Simulation summary

GGA-PBEsol predicts that YScZr (space group P3m1) has a heat of formation of 0.08 eV per atom.
DFT-LDA predicts that Ti3TeSe5 (space group P31m) (remark: doubtful: it includes the strain energy of another functional's geometry) has a heat of formation of -1.07 eV per atom.
r²SCAN predicts that Ta3W5 (space group I-4m2) has a heat of formation of -0.09 eV per atom.
DFT-LDA predicts that ScTaO4 (space group P2_1/c) (remark: doubtful: it includes the strain energy of another functional's geometry) has a heat of formation of -3.56 eV per atom.
GGA-PBEsol predicts that MgAu2SiSe4 (space group I-42m) has a heat of formation of -0.35 eV per atom.
DFT-LDA gives NaInGeO4 (space group I-4) (remark: doubtful: it includes the strain energy of another functional's geometry) a heat of formation of -1.81 eV per atom.
HSE gives Ti2Ru3IrAl2 (space group I-4m2) a heat of formation of -1.11 eV per atom.
optB88-vdW gives Au6LiAg (space group Cmmm) (remark: doubtful: it includes the strain energy of another functional's geometry) a heat of formation of -0.21 eV per atom.
r²SCAN+rVV10 gives LaAgMo2O8 (space group I-4) a heat of formation of -2.38 eV per atom.
HSE predicts that PtNi2Ga (space group I-4m2) (remark: doubtful) has a heat of formation of -0.52 eV per atom.
r²SCAN predicts that NbCoRuSi2 (space group I-4m2) has a heat of formation of -0.45 eV per atom.
rVV10 gives TiPtS3Te (space group P3m1) a heat of formation of -0.76 eV per atom.